Computed values

[RPBE] PbLa₂Sb₂Te₃ (P4/nmm, #129), (0 0 1)-oriented surface (remark: on (001), O next to Pb, H to Te): RPBE energy of H₂O fragments coadsorbed on neighboring sites = 1.32 eV
[RPBE] Ti2CuHg (P4/nmm), (001) surface (remark: on (001), next to Hg): RPBE energy of H₂O fragments coadsorbed on neighboring sites = 1.44 eV